Computed values

formula	space group	theory	atomic volume [Å³/atom]
Al4TeSe2S	P3	PBE+D3(BJ)	25.2